Computed values

Calculations on MgAl4 [P-1, No. 2] with EAM (force field) (remark: doubtful) yield a Hill shear modulus of 26.34 GPa, a Young's modulus E in the Hill approximation of 70.53 GPa, a Poisson's ratio νH in the Hill approximation of 0.339, an aggregate compressional wave velocity VP of 6.550 km/s, a vt (polycrystal) of 3.233 km/s and a θD^el of 416.8 K. With MACE-MPA-0 (machine-learned potential), we obtain for MnFePtNi [R3m] (remark: not the ground state) a Hill shear modulus of 61.07 GPa, a Young's modulus E in the Hill approximation of 158.8 GPa, a single-crystal elastic constant C11 of 242.0 GPa, a single-crystal elastic constant C12 of 85.39 GPa, a single-crystal elastic constant C13 of 65.43 GPa and a single-crystal elastic constant C33 of 276.6 GPa. Calculations on K5NaAu2O2 [I4/mmm, No. 139] with PBE yield a Hill shear modulus of 13.93 GPa, a Young's modulus E in the Hill approximation of 34.66 GPa and a highest Γ-point phonon frequency of the simulation cell of 334.4 cm⁻¹. With PET-OMat-S (machine-learned potential), we obtain for Ga3Al2PSb4 [Cm, No. 8] a Hill shear modulus of 30.50 GPa, a Young's modulus E in the Hill approximation of 76.02 GPa, a highest Γ-point phonon frequency of the simulation cell of 391.2 cm⁻¹, a Poisson's ratio νH in the Hill approximation of 0.246, an empirically predicted hardness HV of 4.605 GPa and an aggregate compressional wave velocity VP of 4.427 km/s. With PET-OMat-S (machine-learned potential), we obtain for NbW3 [Cmmm, No. 65] a Hill shear modulus of 106.1 GPa, a Young's modulus E in the Hill approximation of 280.5 GPa, a Poisson's ratio νH in the Hill approximation of 0.322, an aggregate compressional wave velocity VP of 5.006 km/s, a vt (polycrystal) of 2.568 km/s and a θD^el of 335.6 K. With MACE-MPA-0 (machine-learned potential), we obtain for RbLuOS [R3m] a Hill shear modulus of 36.30 GPa, a Young's modulus E in the Hill approximation of 91.44 GPa, a single-crystal elastic constant C11 of 134.4 GPa, a single-crystal elastic constant C12 of 47.70 GPa, a single-crystal elastic constant C13 of 29.46 GPa and a single-crystal elastic constant C33 of 98.87 GPa. With SevenNet-0 (machine-learned potential), we obtain for Ga2ScInO6 [P1, No. 1] a Hill shear modulus of 33.53 GPa, a Young's modulus E in the Hill approximation of 92.62 GPa and a highest Γ-point phonon frequency of the simulation cell of 692.6 cm⁻¹. With MACE-MPA-0 (machine-learned potential), we obtain for NaSbSeTe [R3m] a Hill shear modulus of 14.56 GPa, a Young's modulus E in the Hill approximation of 37.52 GPa, a single-crystal elastic constant C11 of 58.49 GPa, a single-crystal elastic constant C12 of 22.08 GPa, a single-crystal elastic constant C13 of 17.96 GPa and a single-crystal elastic constant C33 of 39.08 GPa. With PET-OMat-S (machine-learned potential), we obtain for TiRe2 [P63/mmc] a Hill shear modulus of 51.40 GPa, a Young's modulus E in the Hill approximation of 144.7 GPa, a single-crystal elastic constant C11 of 351.3 GPa, a single-crystal elastic constant C12 of 227.4 GPa, a single-crystal elastic constant C13 of 200.8 GPa and a single-crystal elastic constant C33 of 374.0 GPa. With PET-OMat-S (machine-learned potential), we obtain for GaAlPSb [P3m1] a Hill shear modulus of 28.65 GPa, a Young's modulus E in the Hill approximation of 73.76 GPa, a single-crystal elastic constant C11 of 96.04 GPa, a single-crystal elastic constant C12 of 40.65 GPa, a single-crystal elastic constant C13 of 30.38 GPa and a single-crystal elastic constant C33 of 126.4 GPa. Calculations on CoAl7 [P2/m, No. 10] with PET-OMat-S (machine-learned potential) yield a Hill shear modulus of 24.63 GPa, a Young's modulus E in the Hill approximation of 67.81 GPa, a Poisson's ratio νH in the Hill approximation of 0.377, an aggregate compressional wave velocity VP of 6.057 km/s, a vt (polycrystal) of 2.693 km/s and a θD^el of 365.6 K. With PET-OMat-S (machine-learned potential), we obtain for tetragonal platinous sulfide a Hill shear modulus of 34.01 GPa, a Young's modulus E in the Hill approximation of 92.70 GPa, a single-crystal elastic constant C11 of 168.5 GPa, a single-crystal elastic constant C12 of 39.38 GPa, a single-crystal elastic constant C13 of 104.8 GPa and a single-crystal elastic constant C33 of 255.9 GPa. Calculations on ZrPtSi2 [Pmn2_1, No. 31] with MACE-MPA-0 (machine-learned potential) yield a Hill shear modulus of 44.45 GPa and a Young's modulus E in the Hill approximation of 121.4 GPa. With PET-OMAD-S+D3(BJ) (machine-learned potential), we obtain for Bi4Sb2Te9 [C2/m, No. 12] a Hill shear modulus of 19.45 GPa, a Young's modulus E in the Hill approximation of 50.74 GPa and a Poisson's ratio νH in the Hill approximation of 0.305. Calculations on Hf3Ti2N5 [C2/m] with PET-MAD-S 1.6 (machine-learned potential) yield a Hill shear modulus of 139.4 GPa, a Young's modulus E in the Hill approximation of 347.5 GPa, a Poisson's ratio νH in the Hill approximation of 0.247, an aggregate compressional wave velocity VP of 6.222 km/s, a vt (polycrystal) of 3.607 km/s and a θD^el of 538.0 K. Calculations on MgZn4S3Se2 [R3m, No. 160] with PBE yield a Hill shear modulus of 26.89 GPa, a Young's modulus E in the Hill approximation of 70.41 GPa, a single-crystal elastic constant C11 of 100.6 GPa and a single-crystal elastic constant C12 of 46.77 GPa.